First-principles data

Ti2Mn3Ge [P6_3/mmc] / r2SCAN / net magnetization 0.18 μB per atom
Fe2RhIr [P4/mmm] / r2SCAN / net magnetization 0.00 μB per atom
CaLa3Mg [C2/m] / r2SCAN / net magnetization 0.00 μB per atom
C6H18Cl4P2Re [P2_1/c] / r²SCAN+rVV10 / net magnetization 0.10 μB per atom
Sc2Zn [Cmcm] / r2SCAN / net magnetization 0.00 μB per atom
K2CrNpSe4 [P2/m] / r²SCAN+rVV10 / net magnetization 0.88 μB per atom
Ta5V5Si6 [Amm2] / r2SCAN / net magnetization 0.11 μB per atom
MnAs2S4 [C2/m] / r²SCAN+rVV10 / net magnetization 0.00 μB per atom
RbAmO2 [R-3m] / r2SCAN / net magnetization 1.50 μB per atom
CaPbMnSe3 [Cmcm] / r²SCAN+rVV10 / net magnetization 0.00 μB per atom
MnRuRhZn [F-43m] / r2SCAN / net magnetization 0.00 μB per atom
Ni4InSe8 [F-43m] / r2SCAN / net magnetization 0.22 μB per atom
Am(SO4)(OH) [P2_1/c] / r2SCAN / net magnetization 0.75 μB per atom
K3LiU3S8 [R-3m] / r²SCAN+rVV10 / net magnetization 0.40 μB per atom
TiCu5Zn6 [Immm] / r2SCAN / net magnetization 0.00 μB per atom
EuFe2Cl8 [P2/c] / r²SCAN+U+rVV10 / net magnetization 0.00 μB per atom